Calculated properties

Task: estimate the r2SCAN result for Sc12Co6Te [Im-3].
Answer: Sc local moment -0.08 μB and Co local moment 0.55 μB

Q: What does r²SCAN+rVV10 give for Cs2Ce2NpS6 [C2/m]?
A: The Ce local moment is 0.95 μB and the Np local moment is 3.00 μB.